Formula	System	Method	Remark	Result
isolated slab with 6 metal-atom layers built from bulk P42/nmc HfO2 in the (001) orientation	indexing cell 3.6 Å × 3.6 Å × 5.2 Å, O-to-NH substitution density of 2 per 25 Å² per side	HSE06 on r²SCAN+rVV10 geometries	not checked against measurements; it may have no barrier to the lower form; sensitive to the arrangement of H; only metastable; the k-mesh can miss a band edge	ionisation energy I (mean of top and bottom faces) 5.04 eV; E_vac − E_CBM averaged over both faces 1.23 eV; calculated band gap (counting any surface states) 3.81 eV
unsupported 3-cation-layer (111) slab cleaved from ferroelectric o-ZrO2 (Pca21)	[001] polar axis, 1×2 in-plane supercell, 1 extra O²⁻ on the positive surface and 1 missing from the negative surface per 92 Å²	one-shot HSE06 on r²SCAN+rVV10 orbitals and geometries	this method missed its lab check; the k-mesh can miss a band edge	ionization energy from the bulk VBM at the positive polar surface 7.97 eV; bulk-based ionization potential (IP) of the negative polar face 7.85 eV
freestanding Hf0.5Zr0.5O2 membrane with (100) faces and 6 cation layers, derived from the monoclinic P21/c polymorph	hafnium and zirconium occupying alternate planes, 1 NH3 added to each face of the 27 Å² cell	HSE06 on r²SCAN+rVV10 geometries	not checked against measurements; sensitive to the arrangement of H; the k-mesh can miss a band edge	ionisation energy I (mean of top and bottom faces) 6.20 eV; E_vac − E_CBM averaged over both faces 1.13 eV; calculated band gap (counting any surface states) 5.06 eV